DFT results

formula  system  functional  remark  oxygen-17 quadrupolar coupling C_Q [MHz]  quadrupolar asymmetry parameter ηQ
melt-quenched amorphous InGaZnO₄ (quench rate 3 K/ps)  O atom (neighbours Ga at 1.87 Å (which has 4 O), Zn at 2.00 Å (4 O), Zn at 2.13 Å (4 O), In at 2.22 Å (6 O); 2.42 Å from the defect) at interstitial H (charge -1; as H on metal; nearest metals Zn at 1.7 Å, Zn at 1.9 Å, In at 2.2 Å, Ga at 2.7 Å and Ga at 3.1 Å)  LAK on r2SCAN geometries  such values missed their lab check; a learned potential made the glass; usually not the lowest form at this charge; includes a lasting rearrangement of the glass  -3.22  0.84